r2SCAN meta-GGA gives a complex of Hf incorporated on the La sublattice and Y incorporated on the La sublattice (Hf<sub>La</sub>–Y<sub>La</sub>) in hexagonal La<sub>2</sub>O<sub>3</sub> [P-3m1] (charge +1, on the O site with 4 La at 2.37 to 2.45 Å, atom: O with 1 Hf at 2.16 Å, 1 Y at 2.54 Å and 3 La at 2.62 to 3.00 Å, 2.2 Å from the defect) a ground-state partial charge on oxygen from Bader analysis of -1.42 e and a Δq<sub>Bader</sub>(O) relative to the pristine bulk of 0.02 e. r2SCAN meta-GGA predicts that a complex of S incorporated on the O sublattice and Y incorporated on the Hf sublattice (S<sub>O</sub>–Y<sub>Hf</sub>) in m-HfO<sub>2</sub> (q = +1, 3-fold coordinated O site, host O–Hf bond lengths 2.04–2.14 Å) has a Bader charge of one O atom 1.8 Å from the defect center of -1.20 e, an O QTAIM charge (single atom, 2.3 Å from the defect centre, lower-valued of 2 site types there) of -1.37 e, a partial charge q from Bader analysis of one O atom 2.3 Å away from the defect center, the higher in signed value of 2 types there of -1.31 e, a Bader charge of one Hf atom 2.6 Å from the defect center of 2.56 e, a Bader charge of one Hf atom 2.7 Å from the defect center of 2.57 e and a Bader charge of one O atom 3.0 Å from the defect center of -1.36 e. r2SCAN on r2SCAN+rVV10 geometries gives a surface O atom (bonded to 3 Zr, and to Ti of the adsorbate; 0.7 Å below the adsorbate-free surface's top heavy atom) beside intact adsorbed TiCl4 on hydroxylated monoclinic ZrO<sub>2</sub> (-111) facet with 4.5 μ-OH groups per nm² (surface coverage 0.75 nm⁻²) (remark: a bond of the surface opens) an initial-state Bader charge of O (no core hole) of -1.30 e and a final-state partial charge on O from Bader analysis, including the charge of the core hole of -0.83 e. r2SCAN meta-GGA gives a complex of Mg incorporated on the In sublattice and Mg incorporated on the In sublattice (Mg<sub>In</sub>–Mg<sub>In</sub>) in bixbyite In<sub>2</sub>O<sub>3</sub> [Ia-3] (charge 0, on the In site with 6 O at 2.13 to 2.23 Å, atom: O with 1 O at 1.52 Å, 1 Mg at 2.06 Å and 2 In at 2.38 to 2.39 Å, 2.1 Å from the defect) a ground-state partial charge on oxygen from Bader analysis of -0.76 e and a Δq<sub>Bader</sub>(O) relative to the pristine bulk of 0.53 e.